Computed values

| formula | symmetry | case | functional | remark | result |
|---|---|---|---|---|---|
| Ir(CH₂CHCH₂)₃ on CH₂CHCH₂-precovered Ir(111) (1.9 CH₂CHCH₂/nm²) | - | A = 1.61 nm² | RPBE//rev-vdW-DF2 | the same calculation in rev-vdW-DF2 missed its lab check on clean surfaces | adsorbate binding energy (negative = attractive) 1.31 eV |
| α-Al2O3 | R-3c | Zn on Al's site next to interstitial H, net spin 0 μB at charge 0 and 1 μB at charge -1, in a metastable form at charge -1 | HISS | one charge is never the lowest (negative U); one vibration describes it poorly; such values missed their lab check | Huang–Rhys factor S for relaxation in charge state 0 from the geometry of charge state -1 42; effective vibrational energy ħΩ of the charge 0 state along the 0/-1 configuration coordinate 121 meV; effective vibrational energy ħΩ of the charge -1 state along the 0/-1 configuration coordinate 61 meV |
| monoclinic HfO2 | P21/c | Ca on Hf's site next to Zr on Hf's site, charge -1, spin 1/2, about C1 symmetry, nucleus: Ca with 7 O at 2.20 to 2.39 Å, part of the defect, 2.36 Å from the atom with the most spin | r2SCAN on HSE06 geometries | this charge is never the stable one | calcium-43 NQCC -3.83 MHz; Voronoi spin population of the atom 0.014 electrons |
| a-SiO₂ with OH coverage of 4.1 nm⁻² | - | Hf atom (bonded to 4 O, and to O of the surface) of intact adsorbed Hf(OEt)4, adsorption density 0.34 nm⁻² | r2SCAN ΔSCF on r2SCAN+rVV10 geometries | its lab check passed, but had no case like this; one small patch, and a learned potential made the glass; the surface is metastable, as it has a lower form; its calibration, in a metal, may not carry over; at best metastable, as a reacted form is lower; less sure for a transition metal in a compound | Hf 4f7/2 binding energy (referenced to the vacuum level of the adsorbate-free surface, calibrated to one measured line) 21.71 eV |
| single C atom on a freestanding 1H-MoS₂ monolayer with one S vacancy in the top surface | - | - | HSE06-D3(BJ) on r2SCAN+rVV10 geometries | barely checked against measurements; a lower site may be missing | E_ads at the preferred site (vs. isolated atom, > 0 if bound) 7.00 eV |
| PFO* → PF* + O* on Rh(100) | - | - | rev-vdW-DF2 | - | O–P distance in the transition state, breaking bond 2.09 Å; imaginary frequency of the transition state (magnitude, rigid slab) 338 cm⁻¹; q_Bader(ads) at the TS -0.48 e; ZPE(TS) − ZPE(reactant state) -0.04 eV |
| zinc-blende GeSi | F-43m | interstitial C, ordered model, charge +1, 1 unpaired electron, no free-carrier scattering, 1e20 defects/cm³ | r2SCAN + T-matrix and Boltzmann transport | this method missed its lab check on dopants that give free carriers; leaves out scattering by the defect's spin or reorientation; the real, disordered material conducts heat much less well | defect contribution to the mean phonon scattering rate at 0.5 THz 0.032 ns⁻¹; defect contribution to the mean phonon scattering rate at 1 THz 0.65 ns⁻¹; defect contribution to the mean phonon scattering rate at 1.5 THz 6.3 ns⁻¹; defect contribution to the mean phonon scattering rate at 2 THz 81 ns⁻¹; defect contribution to the mean phonon scattering rate at 3 THz 70 ns⁻¹; defect contribution to the mean phonon scattering rate at 4 THz 56 ns⁻¹ |
| amorphous In-Ga-Zn oxide (In:Ga:Zn = 3:1:1) | - | O atom (bonded to 2 In and 2 Zn; 2.95 Å from the defect) at an O vacancy (charge +2; the missing O was bonded to 3 In and 1 Zn; nearest metals In at 2.2 Å, In at 2.4 Å, Zn at 2.7 Å, In at 2.7 Å and Zn at 2.9 Å) | r2SCAN meta-GGA | such values missed their lab check; a learned potential made the glass | oxygen-17 quadrupolar coupling C_Q 3.33 MHz; ηQ 0.64 |
| V_O–N complex near the a-Al₂O₃/a-InGaZnO₄ interface | - | 1.6 Å from interface 2 on the amorphous InGaZnO₄ side | r2SCAN meta-GGA | one site in one model; includes a wider rearrangement of the stack; a lower structure may be missing; an unsure charge correction; not checked against measurements | binding energy of N relative to a free N atom (positive if bound), Fermi level at the VBM of amorphous InGaZnO₄ 6.31 eV; detachment energy of nitrogen as a free atom when the Fermi level lies at midgap of amorphous InGaZnO₄ 4.04 eV |
| w-aluminum nitride | - | platinum incorporated on the aluminum sublattice, charge -2, spin 1/2, about C1 symmetry, nucleus: N with 3 Al at 1.80 to 1.85 Å and 1 Pt at 2.18 Å, 2.18 Å from the atom with the most spin | HSE06 hybrid DFT | - | Np↑ − Np↓ in the atom's PAW sphere 0.060 electrons |
| Ba-doped tetragonal (P42/nmc) Hf₀.₅Zr₀.₅O₂ with Ba on 3.12% of cation sites and compensating vacancies on 1.56% of O sites | - | lattice-matched to the polar phase's (001) plane under +1% biaxial strain, own minimum-energy orientation, cation disorder from a single Zr₁₆Hf₁₅BaO₆₃ SQS | r2SCAN meta-GGA | the same calculation in r2SCAN+rVV10 missed its lab check; the tetragonal cell is distorted, and is tetragonal only on average | film energy relative to the polar orthorhombic phase (Pca2_1) film 57.4 meV per formula unit |
| O vacancy in the vicinity of the a-SiO₂/a-Al₂O₃ interface | - | 0.9 Å into the amorphous SiO2 from interface 1, total charge 0, reaction: Si-Si + H2O → Si-OH + H-Si | RPBE | one path at one site in one model; an end point may not be fully relaxed; more than one step, with one saddle converged; not checked against measurements | forward energy barrier 1.99 eV |
| a Si vacancy near the interface of SiO2 on Si(111) | - | 4.0 Å into the Si from interface 1, at a site bonded to 4 Si, Fermi level at the VBM of Si, against Si | HISS | one site in one model; a nearby site is lower; a lower state of another sort isn't counted; not checked against measurements | formation energy of the +2 charge state 4.67 eV; formation energy of the +1 charge state 4.47 eV; formation energy of the -1 charge state 5.64 eV; formation energy of the -2 charge state 7.15 eV |
| single Cu adatom on single-layer WSe₂ with its in-plane lattice constant expanded by 1.5% in both directions | - | - | r2SCAN+rVV10 | - | d_min(adatom–Se) at the saddle point of the lowest-energy hopping path 2.39 Å; adatom z coordinate at the saddle point of the easiest hop, with the clean surface's topmost atom at z = 0 1.70 Å; atoms-in-molecules (AIM) charge at the saddle point of the minimum-barrier hop 0.19 e; absolute Hirshfeld spin moment of the adatom at the saddle point of the easiest hop 0.45 μB |
| cadmium-doped γ-InSe, R3m, with Cd substituting for 3.12% of the In atoms (5.3×10²⁰ /cm³) | - | bulk, neutral dopants in a periodic supercell, site with 3 Se and 1 In neighbors below the layer midplane (along z), pristine r2SCAN+rVV10 lattice constants, 3m site symmetry, SOC neglected | HSE06 on r2SCAN+rVV10 geometries | not checked against measurements; another form is close in energy, and other methods may prefer it | penetration of the Fermi level into the valence band of the impurity-free host with as many holes in a uniform negative background 0.333 eV |
| wurtzite gallium nitride | P6₃mc | calcium incorporated on the gallium sublattice next to boron incorporated on the gallium sublattice, charge 0, spin 1/2, about Cs symmetry, nucleus: Ca with 4 N at 2.22 to 2.29 Å, part of the defect, 3.14 Å from the atom with the most spin | PBEsol on HSE06 geometries | - | calcium-43 NQCC -1.69 MHz; Voronoi spin population of the atom 0.001 electrons |